Calculated properties

Calculations on In1 Nb4 S8 in P63/mmc with DFT (r2SCAN) yield an interband part of Im ε(ω) at a photon energy of 0.5 eV of 7.7, an interband part of Im ε(ω) at a photon energy of 0.75 eV of 13, an interband part of Im ε(ω) at a photon energy of 1 eV of 5.6, an interband part of Im ε(ω) at a photon energy of 1.25 eV of 2.4, an interband part of Im ε(ω) at a photon energy of 1.5 eV of 1.6 and an interband part of Im ε(ω) at a photon energy of 2 eV of 5.0.
With DFT (r2SCAN), we obtain for Au1 Pd5 Y6 in Immm an interband part of Im ε(ω) at a photon energy of 0.5 eV of 13, an interband part of Im ε(ω) at a photon energy of 0.75 eV of 5.7, an interband part of Im ε(ω) at a photon energy of 1 eV of 4.6, an interband part of Im ε(ω) at a photon energy of 1.25 eV of 6.4, an interband part of Im ε(ω) at a photon energy of 1.5 eV of 9.9 and an interband part of Im ε(ω) at a photon energy of 2 eV of 8.0.
Calculations on MgPt7In2P2 in I4/mmm with DFT (r2SCAN) yield an interband part of Im ε(ω) at a photon energy of 0.5 eV of 131, an interband part of Im ε(ω) at a photon energy of 0.75 eV of 62, an interband part of Im ε(ω) at a photon energy of 1 eV of 42, an interband part of Im ε(ω) at a photon energy of 1.25 eV of 28, an interband part of Im ε(ω) at a photon energy of 1.5 eV of 28 and an interband part of Im ε(ω) at a photon energy of 2 eV of 26.
Calculations on Al2 Pt8 Rh1 in C2/m with DFT (r2SCAN) yield an interband part of Im ε(ω) at a photon energy of 3 eV of 12 and an interband part of Im ε(ω) at a photon energy of 5 eV of 5.7.
Calculations on LaMgAuZn2 in Imm2 with DFT (r2SCAN) yield an interband part of Im ε(ω) at a photon energy of 0.5 eV of 111, an interband part of Im ε(ω) at a photon energy of 0.75 eV of 44, an interband part of Im ε(ω) at a photon energy of 1 eV of 31, an interband part of Im ε(ω) at a photon energy of 1.25 eV of 21, an interband part of Im ε(ω) at a photon energy of 1.5 eV of 20 and an interband part of Im ε(ω) at a photon energy of 2 eV of 15.
With DFT (r2SCAN), we obtain for ordered ScIn0.5Ga0.5 in P4/mmm an interband part of Im ε(ω) at a photon energy of 3 eV of 14 and an interband part of Im ε(ω) at a photon energy of 5 eV of 11.
Calculations on Ga1 Sr2 Zn7 in P-4m2 with DFT (r2SCAN) yield an interband part of Im ε(ω) at a photon energy of 3 eV of 6.0 and an interband part of Im ε(ω) at a photon energy of 5 eV of 4.4.
Calculations on Ge2 In3 Pd1 Sc3 in P-62m with DFT (r2SCAN) yield an interband part of Im ε(ω) at a photon energy of 0.5 eV of 21, an interband part of Im ε(ω) at a photon energy of 0.75 eV of 20, an interband part of Im ε(ω) at a photon energy of 1 eV of 25, an interband part of Im ε(ω) at a photon energy of 1.25 eV of 23, an interband part of Im ε(ω) at a photon energy of 1.5 eV of 23 and an interband part of Im ε(ω) at a photon energy of 2 eV of 23.
Calculations on Al6 Rh1 Sr1 in P4/mmm with DFT (r2SCAN) yield an interband part of Im ε(ω) at a photon energy of 0.5 eV of 67, an interband part of Im ε(ω) at a photon energy of 0.75 eV of 43, an interband part of Im ε(ω) at a photon energy of 1 eV of 34, an interband part of Im ε(ω) at a photon energy of 1.25 eV of 19, an interband part of Im ε(ω) at a photon energy of 1.5 eV of 16 and an interband part of Im ε(ω) at a photon energy of 2 eV of 14.
With DFT (r2SCAN), we obtain for Ge1 Ni6 Zr2 in P-3m1 an interband part of Im ε(ω) at a photon energy of 0.5 eV of 78, an interband part of Im ε(ω) at a photon energy of 0.75 eV of 50, an interband part of Im ε(ω) at a photon energy of 1 eV of 40, an interband part of Im ε(ω) at a photon energy of 1.25 eV of 34, an interband part of Im ε(ω) at a photon energy of 1.5 eV of 34 and an interband part of Im ε(ω) at a photon energy of 2 eV of 26.
Calculations on Mn1 Pd2 V1 in P4/mmm with DFT (r2SCAN) yield an interband part of Im ε(ω) at a photon energy of 0.5 eV of 38, an interband part of Im ε(ω) at a photon energy of 0.75 eV of 28, an interband part of Im ε(ω) at a photon energy of 1 eV of 22, an interband part of Im ε(ω) at a photon energy of 1.25 eV of 22, an interband part of Im ε(ω) at a photon energy of 1.5 eV of 24 and an interband part of Im ε(ω) at a photon energy of 2 eV of 32.
Calculations on Mg1 Ru1 Sc1 Y1 in P4mm with DFT (r2SCAN) yield an interband part of Im ε(ω) at a photon energy of 0.5 eV of 79, an interband part of Im ε(ω) at a photon energy of 0.75 eV of 27, an interband part of Im ε(ω) at a photon energy of 1 eV of 30, an interband part of Im ε(ω) at a photon energy of 1.25 eV of 26, an interband part of Im ε(ω) at a photon energy of 1.5 eV of 21 and an interband part of Im ε(ω) at a photon energy of 2 eV of 21.